DFT results

With r²SCAN, we obtain for Cu on Ga's site next to Sn on Ga's site in zinc-blende GaAs [F-43m] (charge -1) a Bader charge of Ga (mean over 4 atoms 5.2 Å from the defect's centre) of 0.66 e and a Bader charge of Ga (one atom 5.9 Å from the defect's centre) of 0.66 e.